Hf4CN3 (space group Pm-3m) / r2SCAN, from the optical spectrum / plasma energy of the free electrons: 7.54 eV
tetragonal Ta2KO5 (space group No. 141) / r2SCAN, from the optical spectrum / plasma energy of the free electrons: 3.22 eV
tetragonal Sn2IrMg2 (space group No. 141) / r2SCAN, from the optical spectrum / plasma energy of the free electrons: 3.96 eV
orthorhombic GaNiCaGe (space group No. 63) / r2SCAN, from the optical spectrum / plasma energy of the free electrons: 4.97 eV
cubic DyCaS2 (space group No. 227), wavelength: 555, thickness: 200 / PBEsol, from the optical spectrum / plasma energy of the free electrons: 4.64 eV
Mg2TiNiH6 (space group P4/mmm) / r2SCAN+rVV10, from the optical spectrum / plasma energy of the free electrons: 3.50 eV
trigonal Hg3Sc3CN (space group No. 156) / r2SCAN+rVV10, from the optical spectrum / plasma energy of the free electrons: 3.95 eV
Zr4P3Te (space group P-6m2), wavelength: 633, thickness: 10 / PBEsol, from the optical spectrum / plasma energy of the free electrons: 3.79 eV
rhombohedral In2Ni3S2 (space group No. 166) / r2SCAN+rVV10, from the optical spectrum / plasma energy of the free electrons: 3.32 eV
orthorhombic BiRb (space group No. 51) / r2SCAN, from the optical spectrum / plasma energy of the free electrons: 2.31 eV
orthorhombic ZrBr2Cl (space group No. 63), wavelength: 633, thickness: 10 / r2SCAN+rVV10, from the optical spectrum / plasma energy of the free electrons: 2.62 eV
Na5SbF4 (space group P-3m1) / r2SCAN+rVV10, from the optical spectrum / plasma energy of the free electrons: 4.36 eV
rhombohedral SnLiSb2 (space group No. 166) / r2SCAN, from the optical spectrum / plasma energy of the free electrons: 5.17 eV
KSrCu2P2 (space group P-3m1) / r2SCAN+rVV10, from the optical spectrum / plasma energy of the free electrons: 3.70 eV
NaSrSbI2 (space group P4/nmm) / r2SCAN, from the optical spectrum / plasma energy of the free electrons: 3.78 eV
orthorhombic OsO2F (space group No. 74) / r2SCAN+rVV10, from the optical spectrum / plasma energy of the free electrons: 5.44 eV
rhombohedral Ag4TeS7 (space group No. 146) / r2SCAN, from the optical spectrum / plasma energy of the free electrons: 4.04 eV
orthorhombic Au3Lu (space group No. 59) / r2SCAN+rVV10, from the optical spectrum / plasma energy of the free electrons: 5.45 eV
triclinic Cs4Br3F2 (space group No. 2) / r2SCAN, from the optical spectrum / plasma energy of the free electrons: 2.19 eV
rhombohedral AgLi4I (space group No. 166) / r2SCAN+rVV10, from the optical spectrum / plasma energy of the free electrons: 3.34 eV
tetragonal Ni2CaSi2 (space group No. 139) / r2SCAN, from the optical spectrum / plasma energy of the free electrons: 5.86 eV
LiPbSb2 (space group P-3m1) / r2SCAN, from the optical spectrum / plasma energy of the free electrons: 9.05 eV
orthorhombic TlB2N2 (space group No. 26) / r2SCAN+rVV10, from the optical spectrum / plasma energy of the free electrons: 5.48 eV
TaSeS (space group P21/m) / r2SCAN, from the optical spectrum / plasma energy of the free electrons: 3.89 eV
LuPdAl (space group P-62m) / r2SCAN, from the optical spectrum / plasma energy of the free electrons: 4.75 eV
SrPtB (space group P-6m2), wavelength: 532, thickness: 10 / PBEsol, from the optical spectrum / plasma energy of the free electrons: 5.84 eV
cubic Ga2Pd (space group No. 225) / r2SCAN, from the optical spectrum / plasma energy of the free electrons: 8.66 eV
CaBeAs2 (space group P4/nmm) / r2SCAN+rVV10, from the optical spectrum / plasma energy of the free electrons: 5.33 eV
orthorhombic YSe2S (space group No. 63) / r2SCAN, from the optical spectrum / plasma energy of the free electrons: 7.11 eV
hexagonal NiLiSb (space group No. 194), wavelength: 633, thickness: 10 / PBEsol, from the optical spectrum / plasma energy of the free electrons: 4.95 eV
tetragonal HfSiSe (hafnium silicon selenide) (space group No. 129), wavelength: 633, thickness: 10 / PBEsol, from the optical spectrum / plasma energy of the free electrons: 2.92 eV
rhombohedral Pd5Mg3Li5Ge5 (space group No. 160), wavelength: 532, thickness: 10 / PBEsol, from the optical spectrum / plasma energy of the free electrons: 6.09 eV